Simulation summary

Zn2AgTe3 (space group Cc, no. 9) | r2SCAN+rVV10 | elastic stiffness constant C46 -3.2 GPa
Ru2NbSn (space group I4/mmm) | DFT (r2SCAN) | elastic stiffness constant C11 336 GPa | elastic stiffness constant C12 183 GPa | elastic stiffness constant C13 182 GPa | elastic stiffness constant C33 331 GPa | elastic stiffness constant C44 91.1 GPa | elastic stiffness constant C66 149 GPa
Ca2Ni3RuGe4 (space group P-4m2) | DFT (r2SCAN) | elastic stiffness constant C11 184 GPa | elastic stiffness constant C12 69.2 GPa | elastic stiffness constant C13 89.5 GPa | elastic stiffness constant C33 168 GPa | elastic stiffness constant C44 61.0 GPa | elastic stiffness constant C66 60.6 GPa
AlScF6 (space group Fm-3m, no. 225) | DFT (r2SCAN) | elastic stiffness constant C11 288 GPa | elastic stiffness constant C12 28.7 GPa | elastic stiffness constant C44 30.7 GPa
Ir2TbB2 (space group Fddd, no. 70) | DFT (r2SCAN) | elastic stiffness constant C44 43.1 GPa | elastic stiffness constant C55 103 GPa | elastic stiffness constant C66 77.2 GPa
Zr3Hf2Mg (space group P4/mmm, no. 123) | DFT (r2SCAN) | elastic stiffness constant C11 159 GPa | elastic stiffness constant C12 30.0 GPa | elastic stiffness constant C13 64.8 GPa | elastic stiffness constant C33 79.8 GPa | elastic stiffness constant C44 58.8 GPa | elastic stiffness constant C66 28.7 GPa
SrMn3O6 (space group Cc) | r2SCAN+U | elastic stiffness constant C11 276 GPa | elastic stiffness constant C12 42.7 GPa | elastic stiffness constant C13 84.6 GPa | elastic stiffness constant C22 114 GPa | elastic stiffness constant C23 82.0 GPa | elastic stiffness constant C33 205 GPa
Ca2InGe (space group Amm2) | DFT (r2SCAN) | elastic stiffness constant C44 23.0 GPa | elastic stiffness constant C55 35.8 GPa | elastic stiffness constant C66 39.3 GPa
AuCuAg2F6 (space group P-1, no. 2) | DFT (r2SCAN) | elastic stiffness constant C45 1.7 GPa | elastic stiffness constant C46 -5.4 GPa | elastic stiffness constant C56 5.5 GPa
AlZnAg2 (space group P4/mmm, no. 123) | DFT (r2SCAN) | elastic stiffness constant C11 189 GPa | elastic stiffness constant C12 39.8 GPa | elastic stiffness constant C13 104 GPa | elastic stiffness constant C33 128 GPa | elastic stiffness constant C44 72.6 GPa | elastic stiffness constant C66 5.6 GPa
Ag5La4Ba (space group P4/mmm, no. 123) | DFT (r2SCAN) | elastic stiffness constant C11 64.0 GPa | elastic stiffness constant C12 39.5 GPa | elastic stiffness constant C13 38.1 GPa | elastic stiffness constant C33 67.7 GPa | elastic stiffness constant C44 18.6 GPa | elastic stiffness constant C66 21.7 GPa
Zn3Cs2S4 (space group Ibam, no. 72) | r2SCAN+rVV10 | elastic stiffness constant C44 24.0 GPa | elastic stiffness constant C55 20.0 GPa | elastic stiffness constant C66 25.9 GPa